DFT results

We ran GFN1-xTB (tight binding) on Ge2SiSn [Cm, monoclinic] and found that its maximum zone-centre phonon frequency ω_max of the modelled cell is 357.1 cm-1 and its mixing enthalpy with respect to P63mc SiGe and P63mc SnGe is -46.79 meV/atom. When Al8C4O3S [R3m, rhombohedral] is calculated with DFT (PBEsol), the maximum zone-centre phonon frequency ω_max of the modelled cell is 795.1 cm-1 and the mixing enthalpy with respect to R3m Al2CO and R3m Al2CS is 54.41 meV/atom. When As2Ga2In2PSb [Pm, monoclinic] is calculated with DFT (PBEsol), the maximum zone-centre phonon frequency ω_max of the modelled cell is 328.8 cm-1 and the mixing enthalpy with respect to Pmn21 InGaAsSb and Pmn21 InGaAsP is 14.62 meV/atom. We ran DFT (PBEsol) on GeN2OTi [P21, monoclinic] and found that its maximum zone-centre phonon frequency ω_max of the modelled cell is 875.1 cm-1 and its hole effective mass (harmonic mean over directions) is 2.632 mₑ. When CN2Ta3 [R32, rhombohedral] is calculated with MACE-MPA-0 (machine-learned potential), the maximum zone-centre phonon frequency ω_max of the modelled cell is 477.4 cm-1 and the mixing enthalpy with respect to P-6m2 TaN and P-6m2 TaC is 41.42 meV/atom. We ran DFT (PBEsol) on RbKNiF6 [F-43m] and found that its maximum zone-centre phonon frequency ω_max of the modelled cell is 635.5 cm-1, its mixing enthalpy with respect to Fm-3m K2NiF6 and Fm-3m Rb2NiF6 is 3.466 meV/atom, its G_VRH is 10.29 GPa and its Hill Young's modulus EH is 26.61 GPa. When Al2AsP [P-4m2, tetragonal] is calculated with DFT-LDA, the maximum zone-centre phonon frequency ω_max of the modelled cell is 420.1 cm-1 and the mixing enthalpy with respect to F-43m AlP and F-43m AlAs is 6.304 meV/atom. We ran rigid-ion Morse (force field) on MgO [Fm-3m] and found that its maximum zone-centre phonon frequency ω_max of the modelled cell is 648.6 cm-1. When a two-dimensional crystal of AlBN2 is calculated with PET-OMat-S (machine-learned potential), the maximum zone-centre phonon frequency ω_max of the modelled cell is 1257 cm-1. When Cl4LiNa3 [Pm-3m, cubic] is calculated with rev-vdW-DF2 (remark: doubtful), the maximum zone-centre phonon frequency ω_max of the modelled cell is 231.5 cm-1. We ran SevenNet-0 (machine-learned potential) on Ba3O8SrZr2 [Amm2, orthorhombic] and found that its maximum zone-centre phonon frequency ω_max of the modelled cell is 773.3 cm-1 and its mixing enthalpy with respect to I4/mmm Sr2ZrO4 and I4/mmm Ba2ZrO4 is 8.218 meV/atom. We ran PET-OMAD-S (machine-learned potential) on C3Hf4N [Pm-3m, cubic] and found that its maximum zone-centre phonon frequency ω_max of the modelled cell is 577.6 cm-1 and its mixing enthalpy with respect to Fm-3m HfC and Fm-3m HfN is -65.21 meV/atom. We ran DFT (PBEsol) on ferroelectric LiNbO3 [R3c] and found that its maximum zone-centre phonon frequency ω_max of the modelled cell is 877.0 cm-1. We ran r2SCAN meta-GGA on Cd2Mg2S3Te [Pm, monoclinic] and found that its maximum zone-centre phonon frequency ω_max of the modelled cell is 367.3 cm-1. When Si5C3 [P-43m] is calculated with DFT (PBE), the maximum zone-centre phonon frequency ω_max of the modelled cell is 635.2 cm-1 and the alloy formation energy referenced to the Fd-3m phases of silicon and carbon is 156.5 meV/atom. We ran PET-OMAD-S (machine-learned potential) on Be2SSe [P-4m2, tetragonal] and found that its maximum zone-centre phonon frequency ω_max of the modelled cell is 629.6 cm-1 and its mixing enthalpy with respect to F-43m BeSe and F-43m BeS is 15.09 meV/atom. When Lu3O6Y [R3, rhombohedral] is calculated with DFT (PBEsol), the maximum zone-centre phonon frequency ω_max of the modelled cell is 620.0 cm-1. We ran PBE+D3(BJ) on MoO3 [Ama2, orthorhombic] and found that its maximum zone-centre phonon frequency ω_max of the modelled cell is 965.4 cm-1. When a two-dimensional crystal of BrI7Pb4 is calculated with PET-OMat-S (machine-learned potential), the maximum zone-centre phonon frequency ω_max of the modelled cell is 117.6 cm-1. When chalcopyrite As2GeMg is calculated with r2SCAN meta-GGA, the maximum zone-centre phonon frequency ω_max of the modelled cell is 294.6 cm-1. When Ca6As2I3Br3 [P-4m2] is calculated with SevenNet-l3i5 (machine-learned potential), the maximum zone-centre phonon frequency ω_max of the modelled cell is 178.7 cm-1. When AlSb [I-4m2, tetragonal] is calculated with DFT (PBE), the maximum zone-centre phonon frequency ω_max of the modelled cell is 328.1 cm-1. We ran DFT-LDA on C6GeSi3Sn2 [P-62m, hexagonal] and found that its maximum zone-centre phonon frequency ω_max of the modelled cell is 1039 cm-1. We ran DFT (PBEsol) on CdAgAsO4 [Cmcm] and found that its maximum zone-centre phonon frequency ω_max of the modelled cell is 807.6 cm-1. When a two-dimensional crystal of Mo2Se3Te3W is calculated with r2SCAN meta-GGA, the maximum zone-centre phonon frequency ω_max of the modelled cell is 317.3 cm-1. We ran r2SCAN meta-GGA on CsCdI2Br [P4/mmm] and found that its maximum zone-centre phonon frequency ω_max of the modelled cell is 147.3 cm-1. We ran DFT (PBEsol) on Sc3BTl [Pm-3m] (remark: doubtful: differences from other cells or methods may come from unequal k-meshes, smearings or other settings) and found that its maximum zone-centre phonon frequency ω_max of the modelled cell is 522.3 cm-1. We ran r2SCAN meta-GGA on CuLi2Mo2O8 [P-1, triclinic] and found that its maximum zone-centre phonon frequency ω_max of the modelled cell is 877.0 cm-1 and its maximum local spin moment is 0.670 μ_B. When AlB3P4 [P-43m, cubic] is calculated with SevenNet-l3i5+D3(BJ) (machine-learned potential), the maximum zone-centre phonon frequency ω_max of the modelled cell is 754.1 cm-1 and the mixing enthalpy with respect to F-43m BP and F-43m AlP is 136.8 meV/atom. We ran rigid-ion Morse (force field) on Ba3O4Sr [Pm-3m, cubic] and found that its maximum zone-centre phonon frequency ω_max of the modelled cell is 400.3 cm-1. When SeZn [Fm-3m, cubic] is calculated with DFT (PBEsol), the maximum zone-centre phonon frequency ω_max of the modelled cell is 170.6 cm-1. When K2Se3 [Cmc21] is calculated with DFT (PBEsol), the maximum zone-centre phonon frequency ω_max of the modelled cell is 234.7 cm-1.